First-principles data

wz-GaN with a cation-site In concentration of 8.33%, (0001) film at +1% biaxial strain, one quasi-random Ga44In4N48 cell
functional: LDA
remark: not checked against measurements
ε_11^S (static, ⊥ c): 10.33
static dielectric constant along c at fixed strain: 11.20

vacancy-compensated Li-doped wurtzite ZnO (Li on 8.33% of cation sites, vacancies on 4.17% of O sites), stress-free, one quasi-random Zn44Li4O46 cell
functional: r²SCAN+rVV10
remark: not checked against measurements
ε_11^S (static, ⊥ c): 8.32
static dielectric constant along c at fixed strain: 9.19

ZnO:Se (wurtzite, 8.33% of anion sites substituted), stress-free, Zn48O44Se4 cell
functional: PBEsol
remark: not checked against measurements
ε_11^S (static, ⊥ c): 10.64
static dielectric constant along c at fixed strain: 12.00

wurtzite AlN co-doped with Ca (8.33% of cation sites) and Si (8.33% of cation sites), (0001) film at +2% biaxial strain, one quasi-random Al40Ca4Si4N48 cell
functional: r2SCAN
remark: not checked against measurements
ε_11^S (static, ⊥ c): 8.87
static dielectric constant along c at fixed strain: 10.33

wz-Al0.67Sc0.33N with a cation-site Y concentration of 16.7%, stress-free, one quasi-random Al24Sc16Y8N48 cell
functional: HSE06
ε_11^S (static, ⊥ c): 10.34
static dielectric constant along c at fixed strain: 15.62

wurtzite ZnO co-doped with Na (4.17% of cation sites) and B (4.17% of cation sites), stress-free, one quasi-random Zn44Na2B2O48 cell
functional: HSE06
remark: not checked against measurements
ε_11^S (static, ⊥ c): 8.61
static dielectric constant along c at fixed strain: 9.13

wurtzite ZnO co-doped with Na (16.7% of cation sites) and Ga (16.7% of cation sites), stress-free, one quasi-random Zn32Na8Ga8O48 cell
functional: r2SCAN
remark: not checked against measurements
ε_11^S (static, ⊥ c): 9.10
static dielectric constant along c at fixed strain: 9.44

wurtzite GaN co-doped with Ca (12.5% of cation sites) and Sn (12.5% of cation sites), stress-free, one quasi-random Ga36Ca6Sn6N48 cell
functional: r2SCAN
remark: not checked against measurements
ε_11^S (static, ⊥ c): 10.84
static dielectric constant along c at fixed strain: 12.04

wz-GaN with a cation-site Nd concentration of 16.7%, stress-free, one quasi-random Ga40Nd8N48 cell
functional: r²SCAN+rVV10
remark: not checked against measurements
ε_11^S (static, ⊥ c): 11.61
static dielectric constant along c at fixed strain: 13.30

wurtzite GaN co-doped with Mg (25% of cation sites) and Mo (8.33% of cation sites), stress-free, one quasi-random Ga32Mg12Mo4N48 cell
functional: r²SCAN+rVV10
remark: not checked against measurements; the gap is narrow, which makes responses unsure
ε_11^S (static, ⊥ c): 11.96
static dielectric constant along c at fixed strain: 13.27

wz-Ga0.75Sc0.25N with a cation-site B concentration of 16.7%, stress-free, one quasi-random Ga28Sc12B8N48 cell
functional: r²SCAN+rVV10
remark: not checked against measurements
ε_11^S (static, ⊥ c): 11.57
static dielectric constant along c at fixed strain: 14.55

wurtzite AlN with Ca on 4.17% of the cation sites and Zr on 4.17% of the cation sites, stress-free, one quasi-random Al44Ca2Zr2N48 cell
functional: PBEsol
ε_11^S (static, ⊥ c): 8.85
static dielectric constant along c at fixed strain: 11.02

wz-AlN with a cation-site In concentration of 16.7%, (0001) film at 0% biaxial strain, one quasi-random Al40In8N48 cell
functional: LDA
remark: not checked against measurements
ε_11^S (static, ⊥ c): 8.71
static dielectric constant along c at fixed strain: 10.12

wz-Al0.67Sc0.33N with a cation-site Ga concentration of 16.7%, (0001) film at 0% biaxial strain, one quasi-random Al24Sc16Ga8N48 cell
functional: r²SCAN+rVV10
remark: not checked against measurements
ε_11^S (static, ⊥ c): 9.73
static dielectric constant along c at fixed strain: 13.05

cation-deficient wurtzite Ga0.75Sc0.25N with 2.08% of cation sites vacant to compensate O on 6.25% of anion sites, stress-free, one quasi-random Ga35Sc12N45O3 cell
functional: HSE06
remark: not checked against measurements
ε_11^S (static, ⊥ c): 9.80
static dielectric constant along c at fixed strain: 12.41

wurtzite GaN with Gd on 33.3% of the cation sites, (0001) film at +3% biaxial strain, one quasi-random Ga32Gd16N48 cell
functional: LDA
remark: not checked against measurements
ε_11^S (static, ⊥ c): 13.19
static dielectric constant along c at fixed strain: 17.31